{"compound": "MnCo2Tl3", "space_group": "P4/mmm", "method": "PBEsol", "E_f [eV/atom]": 0.57}
{"compound": "trigonal Cd7MgS6Se2", "space_group": "P3m1, no. 156", "method": "HSE06", "E_f [eV/atom]": -0.83}
{"compound": "tetragonal Sr2Pd4ZnGe3", "space_group": "P-4m2, no. 115", "method": "OFR2", "E_f [eV/atom]": -0.69}
{"compound": "monoclinic Ag2HgSiSTe3", "space_group": "Cm, no. 8", "method": "PBEsol", "E_f [eV/atom]": -0.13}
{"compound": "orthorhombic BaTiP2", "space_group": "Cmcm, no. 63", "method": "OFR2", "E_f [eV/atom]": -1.12}
{"compound": "LaPtAl", "space_group": "C2/m", "method": "AM05", "remark": "doubtful: it includes the strain energy of another functional's geometry", "E_f [eV/atom]": -0.87}
{"compound": "hexagonal WMnGaC", "space_group": "P-6m2, no. 187", "method": "rev-vdW-DF2", "remark": "doubtful: it includes the strain energy of another functional's geometry", "E_f [eV/atom]": -0.08}
{"compound": "MoMn2AlB4", "space_group": "Pmmm", "method": "LDA", "remark": "doubtful: it includes the strain energy of another functional's geometry", "E_f [eV/atom]": -0.43}